RuCl(CO)* → Ru(CO)* + Cl* on the Al-terminated RuAl(100) surface; optB88-vdW//rev-vdW-DF2 (remark: this method puts whole depositions too far uphill); reaction energy for separately adsorbed reactants and products: -0.19 eV
β-Si<sub>3</sub>N<sub>4</sub>(0001) with 6.0 NH<sub>2</sub>/nm² and 6.0 NH/nm², band of the antisymmetric N-H stretch of weakly hydrogen-bonded NH2 bonded to Si (3 modes per cell) at the reacting site before the step N-H* + HfCp(NMe2)3 → N-Hf(C5H5)(NMe2)2* + HNMe2, 1.5 nm² supercell; PBEsol (remark: such values missed their lab check in r2SCAN+rVV10); intensity-weighted band centre (harmonic): 3509 cm⁻¹
OH-terminated β-Ga<sub>2</sub>O<sub>3</sub>(010) (5.8 terminal and 5.8 bridging groups per nm²) with 4.4 HCl adsorbed per nm², surface unit cell of 1.37 nm²; r²SCAN+rVV10; mean Bader charge per added chlorine atom bonded to 1 Ga: -0.67 e; mean bonded Cl-Ga interatomic distance, added Cl attached to 1 Ga: 2.376 Å
an isolated pair of neutral Sc and Te atoms, lowest electronic state found, head-on collision, by centre-of-mass energy; scalar-relativistic MP2 (remark: not checked against measurements); r<sub>min</sub> at 1000 eV: 0.609 Å; r<sub>min</sub> at 3000 eV: 0.4202 Å